DFT results

monoclinic hafnium dioxide, substitutional N on the O site paired with a H interstitial defect (N(O)–H(i)), charge -1, spin 1/2, on the O site with 3 Hf at a mean 2.08 Å, about C1 symmetry, nucleus: Hf with 7 O at 2.02 to 2.26 Å, 3.31 Å from the atom with the most spin; HSE (remark: hardly checked against measurements for such a metal; this charge is never the stable one; the orbital term is left out, and may be large; the isotropic part lacks core polarization); ¹⁷⁷Hf Fermi contact hyperfine interaction: -7.37 MHz; dipolar ¹⁷⁷Hf hyperfine coupling constant T (A∥ = a_iso + 2T): 2.08 MHz